Computed values

At the DD-PBE0 on HSE06 geometries level, Fe substituting for Al (FeAl) in α-aluminum oxide (R-3c, No. 167) (charge -1, spin 2, about C1 symmetry, nucleus: Fe with 6 O at 1.95 to 2.16 Å, part of the defect and with the most spin) (remark: transition-metal guests' couplings missed their lab check; the orbital term is left out, and may be large) shows an isotropic hyperfine constant a of iron-57 of -21.4 MHz and an anisotropic ⁵⁷Fe hyperfine coupling constant b (A∥ = a + 2b) of 5.87 MHz.
At the PBEsol on HSE06 geometries level, Fe at an interstitial site (Fe<sub>i</sub>) in β-silicon nitride (charge +1, spin 3/2, about S6 symmetry, nucleus: Fe with 6 N at 2.44 Å, part of the defect and with the most spin) (remark: transition-metal guests' couplings missed their lab check; the orbital term is left out, and may be large) shows an isotropic hyperfine constant a of iron-57 of -12.3 MHz and an anisotropic ⁵⁷Fe hyperfine coupling constant b (A∥ = a + 2b) of -0.02 MHz.